Calculated properties

crystal & space group & functional & imaginary part of the interband dielectric function at 3 eV & imaginary part of the interband dielectric function at 5 eV \\
\hline
Ag5F2 & C2/m & DFT-r2SCAN & 5.2 & 3.4 \\